First-principles data

- bixbyite indium oxide, sulfur-for-oxygen substitution, charge +1, spin 1/2, about C1 symmetry, nucleus: O with 4 In at 2.23 to 2.34 Å and 1 S at 2.38 Å, 2.38 Å from the atom with the most spin: DD-PBE0 on HSE06 geometries (remark: this charge is never the stable one) isotropic ¹⁷O hyperfine constant A_iso -92.8 MHz, anisotropic ¹⁷O hyperfine coupling constant b (A∥ = a + 2b) -64.3 MHz, quadrupolar coupling constant χ of oxygen-17 -5.71 MHz, Voronoi atomic spin population ρ 0.397 electrons
- sinoite (disilicon dinitride oxide), vacancy-fluorine pair (V_N–F_O), charge +1, spin 1/2, about C1 symmetry, nucleus: Si with 1 O at 1.61 Å and 2 N at 1.70 to 1.73 Å, with the most spin: PBEsol on HSE06 geometries (remark: this charge is never the stable one; the isotropic part lacks core polarization) isotropic hyperfine constant a(²⁹Si) -339 MHz, ²⁹Si anisotropic hyperfine parameter b (with A∥ = a + 2b) -26.4 MHz